Compound	Symmetry	System	Method	Result
monoclinic InGaAlVAs4	Pm	+2.4% strain applied along the [100] axis	DFT-LDA	total magnetic moment per atom 0.25 μB per atom
Na3InI5Cl	P1	-	GGA-PBEsol	incompressibility 16 GPa
orthorhombic RhIn2	Cmc21	-3% strain applied along the [001] axis	HSE	near-Fermi-level density of states (DOS, window half-width ≈ 0.2 eV) 0.286 states/eV per atom; strain energy per atom 4.052 meV per atom; tension-positive uniaxial stress -1.885 GPa
hexagonal Ti4Mg3	P6/mmm	at the lattice parameters of Ti4Al3	HSE	lowest optical phonon frequency at Γ (imaginary shown as negative) -109.7 cm⁻¹
tetragonal InAl2PAs2	I-4m2	-	PET-OMat-S (machine-learned potential)	volume per atom 24.4 Å³ per atom
tetragonal Ag2CuPSe4	I-4	-	LAK	hole conductivity effective mass (directional harmonic mean) 0.804 mₑ
orthorhombic TaNbNi	Cmmm	-	GGA-PBEsol	speed of sound (longitudinal, polycrystalline) 4.963 km/s; polycrystalline shear wave velocity 2.377 km/s; Debye temperature (elastic) 321.9 K
Cu2Te2S	C2/m	+3% biaxial strain in the (001) plane	r²SCAN	a 17.23 Å; length of lattice vector b 4.071 Å; lattice parameter c 6.571 Å; mass density 5.986 g/cm^3; mean distance to the closest neighbouring atom 2.407 Å; minimum distance from S to its nearest neighbors 2.299 Å